(010) Tm3Ru surface (space group Pnma, orthorhombic)
functional: r²SCAN
surface energy: 1.16 J/m²

(101) TlSe2 surface (space group I4/mcm, tetragonal)
functional: r²SCAN
surface energy: 0.22 J/m²

(100) Ti5Os8Sn3 surface (space group Pm-3m, cubic)
functional: r²SCAN+rVV10
remark: may be polar
surface energy: 3.09 J/m²

ZrAgH (space group P4/nmm), (001) surface
functional: r²SCAN
surface energy: 1.22 J/m²